{"compound": "Pb2Mg2TeSe3", "space_group": "R3m, no. 160", "method": "PET-OMat-S (machine-learned potential)", "E_form [eV per atom]": -0.71}